C [Fd-3m], interstitial C next to interstitial H, charge 0, spin 1/2, about Cs symmetry, nucleus: C with 4 C at 1.49 to 1.56 Å, 2.21 Å from the atom with the most spin, mean of 2 alike by r2SCAN on HSE06 geometries (remark: in a test radical the isotropic part was over 25% off the all-electron value) -> isotropic ¹³C hyperfine coupling a 39.5 MHz, axial ¹³C hyperfine coupling b (A∥ = a + 2b) 3.42 MHz
4H-SiC [No. 186], V<sub>Si</sub>–F<sub>i</sub> center, 4H polytype, charge 0, spin 3/2, on the hexagonal site of Si, about Cs symmetry, nucleus: C with 4 Si at 1.87 to 1.89 Å, 2.87 Å from the atom with the most spin, mean of 3 alike by PBEsol on HSE06 geometries (remark: a state with opposed spins is lower; not HSE06's ground state) -> isotropic ¹³C hyperfine coupling a 5.59 MHz, axial ¹³C hyperfine coupling b (A∥ = a + 2b) 1.47 MHz, net spin on the atom (in its Voronoi cell) 0.041 electrons
β-Ga2O3 [C2/m], C on O's site next to a vacancy of O, charge +1, spin 1/2, on the O site with 3 Ga at a mean 1.91 Å and the O site with 4 Ga at a mean 2.01 Å, about Cs symmetry, nucleus: C with 3 Ga at 1.91 to 1.94 Å, part of the defect and with the most spin by DD-PBE0 on HSE06 geometries (remark: this charge is never the stable one) -> isotropic ¹³C hyperfine coupling a 116 MHz, axial ¹³C hyperfine coupling b (A∥ = a + 2b) 68.9 MHz, net spin on the atom (in its Voronoi cell) 0.833 electrons